Computed values

one hydrogen atom introduced into the amorphous W64B20N16 structure, in one cell, at the most stable site, with nearby atoms W 1.85, W 1.88, B 2.26 Å away by DFT (r2SCAN) (remark: a learned potential made the glass) -> H Bader charge -0.40 e, approximate volume change per added H atom 1.1 Å^3, maximum host-atom displacement d_max (found for boron) 0.16 Å
interstitial H in amorphous In-Mg-Zn-O with an In:Mg:Zn atomic ratio of 3:1:2, H bound to a pair of Zn atoms at distances of 1.66 and 1.76 Å, q = 0, no O closer to H than the one at 2.46 Å by DFT (r2SCAN) (remark: a learned potential made the glass) -> Bader charge on H -0.30 e